reactant complex for gas-phase abstraction from Hf(CH₃O)₄ by atomic bromine to give Hf(CH₃O)₃(HCHO) and HBr, spin multiplicity 2 | PBE0-D3(BJ)//ωB97X-D3(BJ) (remark: not checked against measurements) | enthalpy relative to the separated reactants at 298 K -40.7 kJ mol⁻¹